Task: estimate the r²SCAN+rVV10 result for the ligand transfer F* + Si(CH3)3(OCH3) → OCH3* + SiF(CH3)3, which hands OCH3 to a top Li atom (originally bonded to 5 F) on LiF(100) (1.18 nm² cell) (remark: a surface atom is also pulled from its site; the product has a lower form).
Answer: length of the new O-Li bond in the product 1.80 Å

Task: estimate the HSE06 on r²SCAN geometries result for an O atom (bonded to 1 In, 1 Ga and 1 Zn; to 1 In, 1 Ga and 2 Zn without the defect; 3.39 Å from the defect) at an O vacancy (charge +2; the missing O was bonded to 4 Zn; nearest metals Zn at 2.3 Å, Zn at 2.4 Å, Zn at 2.4 Å, Zn at 3.3 Å and Zn at 3.4 Å) in amorphous InGaZnO4 (remark: such values missed their lab check; a learned potential made the glass).
Answer: quadrupole coupling C_Q of ¹⁷O -3.17 MHz

Q: What does ωB97X-D3(BJ) give for gaseous SiH2(N(CH3)2)(SCH3)?
A: The dipole moment is 2.35 D.

Task: estimate the HSE06 on r²SCAN geometries result for a Zn atom (bonded to 4 O; 3.64 Å from the defect) at interstitial H (charge -1; as a hydroxyl; nearest metals Zn at 2.4 Å, Zn at 2.4 Å, Zn at 2.6 Å, Zn at 2.8 Å and In at 2.9 Å) in amorphous ternary oxide containing indium and zinc in a mole ratio of 1 to 5 (remark: such values missed their lab check; a learned potential made the glass; it may ionize in a larger cell; metals trap two of the electrons, and in HSE06 such forms are almost never as stable as charge +1).
Answer: quadrupole coupling C_Q of ⁶⁷Zn -16.3 MHz

Q: What does r²SCAN+rVV10 give for the etch step (*C)3Si• + CF4(g) → (*C)3SiF + CF3(g) (the dangling bond taking F from CF4) on H-covered 4H-SiC(0001) with one adatom bound to each topmost Si (0.98 nm² cell) (remark: this method missed its lab check on barriers; on the hexagonally stacked one of this polytype's two terraces; semilocal DFT tends to lower or remove radicals' barriers)?
A: The activation barrier (from the adsorbed state) is 1.09 eV, the transition-state energy (relative to the separated reactants) is 0.95 eV and the reverse barrier (from the adsorbed products) is 2.25 eV.

Task: estimate the r²SCAN+rVV10 result for one HCl molecule in Si36F8O68 model of FSG (SiOF) containing 7 atom % F (at one cell's bottleneck, in a ring of 10 Si and 10 O atoms, centred 1.74 Å from the nearest atom of the undisturbed glass, closest contact H to O 1.82 Å, at the transition state) (remark: the glass is a bond-switching model).
Answer: Bader charge of the molecule 0.01 e, bond length in the molecule 1.290 Å, largest displacement of an atom of the glass 1.01 Å and strain energy of the glass 0.68 eV

Task: estimate the r²SCAN with semicore states result for a Ga atom (bonded to 6 O at 1.93 to 2.15 Å) in amorphous ternary oxide containing indium and gallium in a mole ratio of 3 to 1 (defect-free, quenched sample 5) (remark: such values missed their lab check; a learned potential made the glass).
Answer: quadrupole coupling C_Q of ⁷¹Ga 10.5 MHz

Task: estimate the DFT (PBEsol) result for Ti occupying Si sites at the coincidence-lattice interface of tetragonal MoSi2(110) against Ta-terminated TaN(0001) (WC structure) (one solute atom per 0.71 nm², matched at 4:9 surface cells, rotated by 0.1°, TaN strained by 2.8% and 2.5%) (remark: the same calculation in r2SCAN missed its lab check; an idealized interface, with no sites tried inside the TaN; the conductor would break within itself first).
Answer: Rice-Wang change in the work of separation per solute atom (negative if embrittling) (solute on the MoSi2 fracture surface) -0.40 eV

Q: What does hybrid DFT (HSE06) give for F on O's site next to Lu on Hf's site in monoclinic HfO2 [P21/c] (in its lowest form at each charge) (remark: not checked against measurements)?
A: The relaxation volume (charge +1, Fermi level at the valence band top) is 4.8 Å³ and the relaxation volume (charge +1, Fermi level at the conduction band bottom) is 4.9 Å³.

Task: estimate the r²SCAN with a full core hole result for an O atom (neighbours Ga at 1.88 Å (which has 4 O), Zn at 1.99 Å (4 O), Zn at 2.08 Å (5 O), Zn at 2.20 Å (4 O); 2.79 Å from the defect) at an O vacancy (charge 0; the missing O was bonded to 2 In and 2 Zn; nearest metals Zn at 1.4 Å, In at 1.8 Å, Zn at 2.3 Å, In at 3.1 Å and Zn at 3.2 Å) in a-InGaZnO (In:Ga:Zn = 1:3:2) (1 eV broadening, energy scale calibrated to ZnO's measured peak) (remark: such values missed their lab check; a learned potential made the glass).
Answer: onset of the O K-edge absorption (where the cross-section reaches 0.25 Mb) 532.14 eV, centroid of the O K-edge absorption (over 528 to 548 eV) 538.77 eV, peak energy of the O K-edge absorption (1st of 4 peaks) 533.9 eV, peak energy of the O K-edge absorption (2nd of 4 peaks) 537.8 eV, peak energy of the O K-edge absorption (3rd of 4 peaks) 541.6 eV and peak energy of the O K-edge absorption (4th of 4 peaks) 544.9 eV

Task: estimate the r²SCAN+rVV10 result for the Au_6 cluster supported on bare rutile TiO2(110) (lowest heaped or upright form) (remark: depends on the slab's thickness).
Answer: shortest Au-Au distance within the cluster 2.59 Å, shortest distance to a surface O atom 2.42 Å, net Bader charge on the cluster 0.13 e, net Hirshfeld spin moment on the cluster 0.0 μB and adhesion energy against the free cluster frozen in this shape (positive if bound) 2.64 eV

Q: What does DFT (r2SCAN) give for wurtzite-type GaN with gadolinium substituted on 33.3% of the cation sites ((0001) film at -1% biaxial strain, one quasi-random Ga32Gd16N48 cell, uniform polarization reversal through the layered hexagonal structure)?
A: The spontaneous polarization (half the charge switched along c) is 112.2 μC/cm².

Q: What does optB86b-vdW on r²SCAN geometries give for interstitial Be diffusion in Ti [#194] (remark: not checked against measurements; activation energies built on it missed their lab check)?
A: The migration barrier (along [001]) is 0.45 eV and the migration barrier (in all three dimensions) is 0.50 eV.

Task: estimate the DFT (r2SCAN) result for a vacancy of As next to interstitial H in cubic BAs [F-43m] (charge +1, C3v symmetry, local vibrational mode: the 2nd highest of 3 found about its light atoms, a bend or wag of H across its bond to B, 2-fold degenerate).
Answer: share of the mode's kinetic energy (on the defect's H) 0.78 and share of the mode's kinetic energy (on a B 1.20 Å from the defect's H) 0.19

Task: estimate the HSE06-D3(BJ)//r²SCAN+rVV10 with a CCSD(T) cluster correction result for the etch step (*O)3SiF + H2O(g) → (*O)2SiF(OH) + *OH (H2O breaking the Si-O back bond; once the site has reacted with 1 HF) on bare (0001) surface of α-quartz SiO2, capped by siloxane (Si–O–Si) bridges (1.44 nm² cell) (remark: r2SCAN+rVV10 missed its lab check on barriers).
Answer: activation barrier (from the adsorbed state) 1.52 eV, transition-state energy (relative to the separated reactants) 1.28 eV, reverse barrier 1.08 eV and overall barrier (largest rise from any state to a later one) 1.52 eV

Q: What does hybrid DFT (HSE06) give for Mn in an interstitial position in Ga7AlAs8 [#216] (an ordered alloy)?
A: The distance from the Mn atom to its nearest neighbour, As (charge +2) is 2.52 Å and the distance from the Mn atom to its nearest neighbour, As (charge +1) is 2.46 Å.

Task: estimate the DFT (PBEsol) result for O in an interstitial position neighboring a Ta vacancy in Ta [#229] (remark: not checked against measurements).
Answer: formation energy relative to that of O's most stable site 2.15 eV

Q: What does HSE06-D3(BJ)//r²SCAN+rVV10 give for the reaction Sb2(g) → Sb2* (adsorption of a growth species) on clean InAs(111)B-(2×2) surface (1.92 nm² cell) (remark: not checked against measurements; a bond of the slab itself opens)?
A: The adsorption energy (negative if bound) is -1.97 eV.

Q: What does RPBE on r²SCAN geometries give for Re on Nb's site in Nb4N3 [I4/mmm] (the lowest of the inequivalent sites) (remark: not checked against measurements)?
A: The solution energy (against bulk Re and bulk Nb) is 2.09 eV.

Task: estimate the DD-RSH-CAM result for a substitutional Gd impurity at the Al site in YAG (Y3Al5O12) [#230] (on the 16a site with 6 O neighbours at a mean 1.92 Å) (remark: this charge state isn't settled).
Answer: distance from the Gd atom to its nearest neighbour, O (charge +2) 2.15 Å, displacement of the Gd atom from the lattice site (charge +2) 0.11 Å, distance from the Gd atom to its nearest neighbour, O (charge 0) 2.22 Å and displacement of the Gd atom from the lattice site (charge 0) 0.00 Å

Q: What does B3LYP-D4/C-PCM give for the second intermediate in the aqueous cleavage of the Ge-N bond of GeF3-NH2 (a cluster model of the oxidised surface of a nitride of Ge) by F⁻ (3 further explicit waters, etchant at 1 mol/L, associative path; at this point: adduct)?
A: The Ge-N distance (bond to the leaving group) is 1.868 Å, the Ge-O distance (new bond) is 1.775 Å and the angle between the new bond and the bond to the leaving group is 122 degrees.

Task: estimate the hybrid DFT (HSE06) result for a substitutional Y impurity at the Al site neighboring a substitutional Y impurity at the Al site in AlN (charge -1, spin 1/2, about Cs symmetry, nucleus: Al with 4 N at 1.79 to 1.92 Å, 3.28 Å from the atom with the most spin).
Answer: net spin on the atom (in its Voronoi cell) 0.004 electrons, net s spin on the atom (in its PAW sphere) 0.001 electrons, net p spin on the atom (in its PAW sphere) 0.001 electrons and net d spin on the atom (in its PAW sphere) 0.001 electrons

Q: What does ωB97M-V/SMD//B3LYP-D4 give for the second intermediate in the aqueous oxidation of the Ge-Ge bond of GeH(GeH3)(OH)-GeH3 (a cluster model of germanium) by H2SO5 (3 further explicit waters, etchant at 1 mol/L, its parts already together, multistep oxidation; at this point: adduct)?
A: The Ge-Ge Wiberg bond order (bond to the leaving group) is 0.96, the intrinsic atomic orbital charge on the central Ge is 0.51 e and the intrinsic atomic orbital charge on the leaving Ge is 0.29 e.

Q: What does r²SCAN molecular dynamics give for the recoil ejection of N from the surface of bare VN(100) surface (kick along the outward normal to the N atom, which has 5 N-V bonds to the surface and lies 0.09 Å below the highest atom, 0.67 nm² cell at 0 K) (remark: not checked against measurements; r2SCAN probably overstates the slab's magnetism)?
A: The threshold recoil energy is 7.88 eV and the ratio of the threshold recoil energy to the frozen-atom removal energy is 1.10.